Simulation summary

LDA predicts that a 2D slab of InGaSe₂ has a computed Eg (direct) of 1.621 eV.
r2SCAN gives PbGeC2 (P-4m2) (+1% uniaxial strain along [110]) a computed Eg (direct) of 0.446 eV.
PW91 predicts that Li₂BiSbF₁₂ (#2) has a computed Eg (direct) of 2.884 eV.
rev-vdW-DF2 gives TiSn2S3Se3 (P3m1) a computed Eg (direct) of 0.323 eV.